DFT results

Calculations on a single Cu adatom on one layer of pseudomorphic Zn on Cu(111) with r²SCAN+rVV10 (remark: this method missed its lab check on metal adatoms; the added element's arrangement is assumed) yield an E_ad, free-atom reference (negative for exothermic adsorption) of -2.730 eV. With RPBE, we obtain for a single Mo adatom on Ru(0001) with Zr in a quarter of its top layer (remark: the same calculation in r2SCAN+rVV10 missed its lab check on metal adatoms; the added element's arrangement is assumed) an E_ad, free-atom reference (negative for exothermic adsorption) of -5.320 eV.